First-principles data

With r²SCAN, we obtain for an O atom (bonded to 1 In, 1 Ga and 2 Zn; 3.47 Å from the defect) at interstitial H (charge -1; as a hydroxyl; nearest metals Ga at 2.4 Å, Ga at 2.5 Å, Zn at 2.5 Å, Ga at 2.8 Å and In at 2.8 Å) in amorphous InGaZnO4 (cooled at 3 K/ps) (remark: such values missed their lab check; a learned potential made the glass; the structure isn't a minimum in HSE06; metals trap two of the electrons, and in HSE06 such forms are almost never as stable as charge +1; includes a lasting rearrangement of the glass) a ¹⁷O quadrupolar coupling constant C_Q of 3.24 MHz and an electric-field-gradient (EFG) asymmetry η of 0.40.